First-principles data

compound  case  theory  remark  harmonic wavenumber ν̃ of the 7th highest guest mode in a rigid glass matrix [cm^-1]  harmonic wavenumber ν̃ of the 8th highest guest mode in a rigid glass matrix [cm^-1]  harmonic wavenumber ν̃ of the 9th highest guest mode in a rigid glass matrix [cm^-1]  harmonic wavenumber ν̃ of the 10th highest guest mode in a rigid glass matrix [cm^-1]  harmonic wavenumber ν̃ of the 11th highest guest mode in a rigid glass matrix [cm^-1]  harmonic wavenumber ν̃ of the 12th highest guest mode in a rigid glass matrix [cm^-1]
densified amorphous SiO2  one CH4 molecule, at one cell's bottleneck, in a ring of 7 Si and 7 O atoms, centred 1.84 Å from the nearest atom of the undisturbed glass, closest contact H to O 1.82 Å, at the transition state  r2SCAN+rVV10  the glass is a bond-switching model  1390  1380  1340  560  520  420